Simulation summary

We ran r²SCAN on the 11 non-hydroxyl O atoms (those within 4 Å of the defect) at interstitial H (charge +1; as a hydroxyl; nearest metals Ga at 2.3 Å, In at 2.6 Å, In at 2.8 Å, In at 3.0 Å and In at 3.0 Å) in a-InGaO (In:Ga = 3:1) (remark: not checked against measurements; a learned potential made the glass; without the cell's charged background, about 0.2 eV higher per unit of positive charge) and found that its initial-state contribution to the mean oxygen 1s binding-energy shift from the same atoms in the absence of the defect is 0.00 eV.
When a pair of neutral V and Pd atoms in vacuum (lowest electronic state found, head-on collision, vs. center-of-mass energy) is calculated with scalar-relativistic LDA (remark: not checked against measurements), the classical turning point at 1000 eV is 0.596 Å and the classical turning point at 3000 eV is 0.4135 Å.
We ran LDA on r2SCAN+rVV10 geometries on a Pca2_1 Hf0.5Zr0.5O2 (101) slab in vacuum (4 cation layers) (polar c axis, alternating Hf/Zr planes, 1 × (F⁻ added to the positive face, O → F on the negative face) per 37 Å² surface cell) (remark: not checked against measurements) and found that its specific surface energy (mean of both faces, relative to the crystal and free HF and H2O at 0 K) is 1.2 J/m², its energy above the monoclinic bulk (space group P21/c), with HF and H2O referenced to the free molecules at 0 K is 716.4 meV per cation, its E_rel of the parent crystal (reference: bulk monoclinic P21/c) is 43.3 meV per cation, its surface charge-pair formation energy E_f with respect to the clean film (per pair, HF in, H2O out, favorable if negative) is -3.420 eV and its electron potential energy in vacuum outside the positive polar surface minus that outside the negative one is -0.87 eV.
We ran HSE06 on a vacancy of Ga next to a vacancy of O in β-Ga2O3 (C2/m) (charge 0, spin 1/2, on the Ga site with 4 O at a mean 1.84 Å and the O site with 3 Ga at a mean 1.91 Å, about Cs symmetry, nucleus: Ga with 4 O at 1.81 to 1.89 Å, 3.29 Å from the atom with the most spin, mean of 2 alike) (remark: the isotropic part lacks core polarization) and found that its isotropic hf interaction constant a of ⁶⁹Ga is -2.45 MHz and its dipolar hyperfine coupling T(⁶⁹Ga) (A∥ = A_iso + 2T) is 0.43 MHz.
We ran r2SCAN-D4//ωB97X-D3(BJ) on the gas-phase dissociative ionization e⁻ + OSiMe3 → Si(O)Me2⁺ + CH3 + 2 e⁻ (parent molecule: trimethylsiloxyl radical) (remark: not checked against measurements) and found that its 0 K thermochemical threshold energy is 10.32 eV.
We ran r2SCAN with HSE06 band edges on Si on Ba's site in tetragonal BaTiO3 (P4mm) (remark: the perfect host is probably unstable at 0 K) and found that its zero-phonon line for hole capture in charge state +1 is 2.78 eV, its reorganisation energy λ for hole capture by a centre of charge +1 is 1.33 eV, its mean phonon energy ħω for hole capture at q = +1 is 60 meV, its Huang–Rhys factor S (lower bound, hole capture, q = +1) is 22.1, its classical barrier height Eb for nonradiative h⁺ capture at q = +1 is 0.39 eV and its emission linewidth at 300 K for hole capture by the +1 charge state is 0.74 eV.
When the gas-phase ion-pair formation e⁻ + thd → (CH3)3CCCHC(O)C(CH3)3⁺ + O⁻ + e⁻ (parent molecule: the neutral radical of the 2,2,6,6-tetramethyl-3,5-heptanedionato ligand) is calculated with ωB97M-V//ωB97X-D3(BJ) (remark: not checked against measurements), the 0 K thermochemical threshold energy is 10.79 eV.
When the reaction HfCp(NMe2)3 → Hf(NMe2)3* + C5H5* (HfCp(NMe2)3 = (cyclopentadienyl)tris(dimethylamido)hafnium) on bare Mo(110) (1.12 nm² cell) is calculated with r2SCAN+rVV10 (remark: crowded by its periodic images; the saddle covers only part of the step), the smallest of the 5 scissile hafnium–carbon bond distances at the transition state is 2.23 Å, the longest of the 5 scissile Hf–C bond lengths in the TS geometry is 4.41 Å and the lower bound on the magnitude of the imaginary vibrational frequency at the transition state is 36 cm^-1.
When H interstitial near the interfaces of HfO2 on SiO2 on Si(110) (2.3 Å into the amorphous HfO2 from interface 3, the second interface of SiO2 with HfO2, bonded to 1 O at charge +1, bonded to 3 Hf at charge -1) is calculated with HISS (remark: one site in one model; its depth differs with its charge; the same calculation in HSE06 missed its lab check), the U_eff (q = 0) is -3.61 eV.
When a 5-atom Ag cluster on bare α-Al2O3(0001) (lowest form found, unreacted with the surface) is calculated with rev-vdW-DF2 (remark: the same calculation in r2SCAN+rVV10 missed its lab check; the flat form isn't level), the energy per atom to break the cluster up completely into isolated adatoms on the surface is 1.15 eV, the reaction energy for cluster(N) → cluster(N−1) + isolated adatom, all adsorbed is 1.12 eV, the formation energy per atom with respect to bulk metal is 0.96 eV, the binding energy per atom relative to free atoms (positive = bound) is 1.81 eV and the energy cost of dividing into two surface-bound clusters with 3 and 2 atoms is 1.06 eV.
When an unsupported AlN(100) film (NaCl structure, Fm-3m, 8 cation layers) (clean surface) is calculated with r2SCAN+rVV10 (remark: not checked against measurements; the k-mesh can miss a band edge), the ionisation potential averaged over the two faces is 4.91 eV, the electron affinity averaged over both surfaces is 1.12 eV and the computed energy gap (counting any surface states) is 3.8 eV.
We ran r2SCAN+rVV10 on trichloro(cyclopentadienyl)hafnium adsorbed on Cu2O(100) with a bridging OH density of 5.6 nm⁻², as a model of the native oxide on Cu (slab cell with a surface area of 1.43 nm²) (remark: not checked against measurements; includes a rearrangement of the surface) and found that its molecular E_ads, negative for exothermic adsorption is -1.49 eV.
We ran PBEsol on HSE06 geometries on the Hf-vacancy pair (Hf_{In}–v_{Zn}) in InGaZnO4 (P2/m) (Ga/Zn row ordering, q = 0, S = 1/2, In site (6 × O, mean distance 2.19 Å), ~C1 symmetry) (remark: this charge is never the stable one) and found that its total spin-up minus spin-down population of the Ga atoms is -0.01 electrons, its total spin-up minus spin-down population of the Hf atoms is 0.00 electrons, its total spin-up minus spin-down population of the In atoms is 0.00 electrons, its total spin-up minus spin-down population of the O atoms is 0.97 electrons and its total spin-up minus spin-down population of the Zn atoms is 0.04 electrons.
We ran ωB97M(2)//PBE0-D3(BJ) on the gas-phase reaction PBr3 + H2O → PBr2(OH) + HBr (remark: not checked against measurements) and found that its reaction enthalpy at 298 K is -16.2 kJ mol⁻¹.
We ran PBEsol on r2SCAN geometries on Ir substituted at the Ru position in non-crystalline Ru46W28N26 (mean value over the sites sampled) (remark: not checked against measurements; a learned potential made the glass; only 2 sites gave a value) and found that its substitution energy relative to bulk Ir and bulk Ru is 0.03 eV.
We ran r2SCAN+rVV10 on the reaction Sb (adatom) + P (top layer) → Sb (top layer) + P (adatom) (incorporation of an adatom) on bare InP(110) (lateral cell size 1.47 nm²) (remark: includes a rearrangement of the surface) and found that its mean length of the Sb atom's bonds to the host (in the top layer) is 2.84 Å.
We ran HSE06 on the V-for-S substitution in freestanding monolayer 2H-WS2 (remark: a hybrid suits the metal reservoir poorly; not checked against measurements) and found that its E^f[X⁰] with bcc V and α-S as reference states is 3.46 eV.
We ran HSE06 ΔSCF on r2SCAN geometries on the Te-N pair (Te_{Si}–N_{i}) in diamond cubic Si (Fd-3m) (charge +1, atom: Si with 3 Si at 2.34 to 2.36 Å and 1 Te at 2.60 Å, 2.6 Å from the defect) (remark: such values missed their lab check; one k-point can split like atoms by about 0.3 eV; the frozen core may make Si's shifts 10 to 20% too large) and found that its change in silicon 2p binding energy from its perfect-crystal value is 0.93 eV.
We ran rev-vdW-DF2 on AlHCl on Al-terminated Al3Ta(110) (remark: this method missed its lab check) and found that its ΔEf vs. Al(s) and HCl(g) is -1.66 eV.
When wurtzite AlN with La on 8.33% of the cation sites ((0001) film at -3% biaxial strain, one quasi-random Al44La4N48 cell) is calculated with r2SCAN+rVV10 (remark: this method missed its lab check), the ε∞ perpendicular to c is 4.64 and the ε∞,∥ is 4.88.
We ran r²SCAN on an O atom (bonded to 2 Ga and 2 Zn; 3.38 Å from the defect) at an O vacancy (charge 0; the missing O was bonded to 2 Ga and 2 Zn; nearest metals Ga at 1.6 Å, Ga at 1.7 Å, Zn at 2.6 Å, Zn at 2.8 Å and Zn at 3.3 Å) in amorphous Ga-Zn oxide (Ga:Zn = 1:2) (remark: not checked against measurements; a learned potential made the glass; includes a lasting rearrangement of the glass; with the core hole its sign may differ) and found that its initial-state O 1s core-level binding energy shift relative to the O average in the defect-free film is 0.38 eV and its initial-state O 1s core-level binding energy shift relative to the same atom in the defect-free structure is -0.49 eV.
We ran HSE06 on Hf on Ga's site in zinc-blende GaP (F-43m) (remark: spin-orbit coupling matters here, and is left out; less sure for a partly filled d or f shell; this method missed its lab check) and found that its (+1/0) donor level above the valence band is 1.56 eV, its (+1/0) donor level below the conduction band is 0.70 eV, its (0/-1) acceptor level above the valence band is 2.10 eV and its (0/-1) acceptor level below the conduction band is 0.16 eV.
We ran RPBE on r2SCAN geometries on shear displacement of 1/3[-12-10] across the (10-10) slip plane in Os (P6_3/mmc) (εzz = −3% (z ∥ plane normal), enthalpy at the corresponding fixed σzz) (remark: not checked against measurements) and found that its γus (normal and lateral relaxation) is 1839 mJ/m².
When anatase TiO2 co-doped with 1 In on Ti and 1 F on O sites per 8 formula units (lowest arrangement found, stress-free, space group Cmm2) is calculated with HSE06 on r2SCAN+rVV10 geometries (remark: not checked against measurements), the computed energy gap is 3.6 eV.